Calculations on W₃Nb₂ (space group No. 69) (+3% equibiaxial strain in (001)) with GGA-PBEsol yield a mean atomic volume of 17 Å³/atom.

With GGA-PBEsol, we obtain for Sn₂Mn₃V₃ (space group No. 38) (+0.8% equibiaxial strain in (001)) a cell parameter a of 4.389 angstrom, a cell parameter along the b axis of 5.573 angstrom, a unit-cell parameter c of 9.340 angstrom, a ρ_calc of 8.069 g cm⁻³, a mean distance to the closest neighbouring atom of 2.415 angstrom and a shortest bond length from Mn to its first coordination sphere of 2.302 angstrom.